Computed values

rVV10 gives C28H16N2 (C2/c, no. 15) a lowest ω_opt(Γ) (< 0 if imaginary) of 31.59 1/cm.
PET-MAD-S 1.6 (machine-learned potential) predicts that In7AlN8 (Amm2, no. 38) has a lowest ω_opt(Γ) (< 0 if imaginary) of 81.84 1/cm.
PET-OMat-S (machine-learned potential) predicts that CuAl8 (I4/mmm, no. 139) has a lowest ω_opt(Γ) (< 0 if imaginary) of 66.92 1/cm.
PBEsol gives CsHg2GaTe4 (I222, no. 23) a lowest ω_opt(Γ) (< 0 if imaginary) of 13.39 1/cm.
PBEsol predicts that NaInGa4Se8 (P-42m, no. 111) has a lowest ω_opt(Γ) (< 0 if imaginary) of 33.09 1/cm.
MACE-MPA-0 (machine-learned potential) predicts that Hg3BeSTe3 (R3m, no. 160) has a lowest ω_opt(Γ) (< 0 if imaginary) of 20.38 1/cm.
PBEsol gives FePt2Zn (P4/mmm, no. 123) a lowest ω_opt(Γ) (< 0 if imaginary) of 82.43 1/cm.
GAM predicts that Sc2SbS (R-3m, no. 166) has a lowest ω_opt(Γ) (< 0 if imaginary) of 133.2 1/cm.
r2SCAN predicts that VMnIrRh (Pmmm, no. 47) (remark: doubtful) has a lowest ω_opt(Γ) (< 0 if imaginary) of 136.3 1/cm.
PBEsol gives Cd2SbCl (R3m, no. 160) a lowest ω_opt(Γ) (< 0 if imaginary) of 16.80 1/cm.
PET-OMat-S (machine-learned potential) gives Ni5GeAs (P4/mmm) a lowest ω_opt(Γ) (< 0 if imaginary) of 140.5 1/cm.
SOGGA gives TiPdAu (I4mm) a lowest ω_opt(Γ) (< 0 if imaginary) of 140.6 1/cm.